Simulation summary

## Fe6PtMn [#123], neutral Fe-on-Mn antisite defect (FeMn), pure-element reservoirs, 32-atom supercell
r2SCAN results
remark: doubtful: it includes the strain energy of another functional's geometry
formation enthalpy: -0.45 eV

## beta-Si3N4 [#176], Bi substituting for Si (BiSi), 1 of 12 replaced
r2SCAN0 results
remark: doubtful
net μ_spin per cell: 0.000 Bohr magnetons
maximum local spin moment: 0.000 Bohr magnetons

## LiCsTeO4(100) slab [#82], 15.1 Å thick
HSE06@PBE results
electron affinity χ: 3.71 eV

## MnTiSr2O6 [#123]
rSCAN results
magnetic moment: 0.30 μB/atom